Simulation summary

Within r²SCAN, a Ga atom (with a share of the trapped electrons; neighbours O at 1.81, 1.98 and 2.02 Å; nearest metal Ga at 2.32 Å; 2.51 Å from the defect) at an O vacancy holding one H (charge -1; as H on metal; the missing O was bonded to 3 Ga; nearest metals Ga at 1.8 Å, Ga at 1.8 Å, Ga at 2.5 Å, Ga at 3.4 Å and Ga at 3.7 Å) in gallium zinc oxide (amorphous, 5 Ga per 1 Zn) (remark: a learned potential made the glass; metals trap two of the electrons) is found to have an excess s-electron population in the atomic sphere over that of the same atom in the absence of the defect of 0.11.